Computed values

crystal; system; functional; remark; result
hydroxylated α-cristobalite SiO2(101) with 4.9 single silanols per nm²; "reaction B-O-H* + Hf(NMe2)4 → B-O-Hf(NMe2)3* + HNMe2 (next cycle's ligand exchange; following O-H* + BCl3 → O-BCl2* + HCl and then O-BCl2* + H2O → O-BCl(OH)* + HCl and then O-BCl(OH)* + H2O → O-B(OH)2* + HCl; the grafted B is bonded to one O of the surface), surface supercell of 1.63 nm²"; HSE06-D3(BJ)//r²SCAN+rVV10; not checked against measurements; "E_ads of the unreacted molecule (negative = bound) -1.85 eV; E(separated products) − E(separated reactants) -1.11 eV; reaction energy at the most stable site found, from separated reactants to separated products -1.43 eV; ΔE_rxn from the separated reactants to the adsorbed products, prior to desorption -2.72 eV; ΔE_des of the gaseous product 1.61 eV"
Si(111) with every top Si atom bearing a single Cl; "etch step Cl2(g) → Cl (held as an anion, near the surface but with no covalent bond to it) + Cl (on its neighbour Si and the site's own Si), with the surface's Si-Si (the named bond) parted (the first reaction of Cl2 near the Si-Si back bond of (*Si)2SiCl2; once the site has reacted with 1 Cl2), cell area 1.15 nm²"; HSE06-D3(BJ)//r²SCAN+rVV10; "not checked against measurements; an adsorbed atom starts beneath the surface; includes the strain of a crowded layer"; "adsorption energy E_ads prior to reaction, with negative values for exothermic adsorption -0.21 eV; reaction energy from the separated reactants to the product 0.11 eV"
Cl/Si(001)-(2×1) with one subsurface Ge atom under the active site; "reaction GeH4(g) + Cl* → H* + GeH3Cl(g) (exchange with a surface group; the two bonds swap partners) at a surface Si atom, surface supercell of 2.36 nm²"; HSE06-D3(BJ)//r²SCAN+rVV10; not checked against measurements; "E_ads of the unreacted molecule (negative = bound) -0.17 eV; E(separated products) − E(separated reactants) 0.28 eV; ΔE_rxn from the separated reactants to the adsorbed products, prior to desorption 0.19 eV; ΔE_des of the gaseous product 0.10 eV"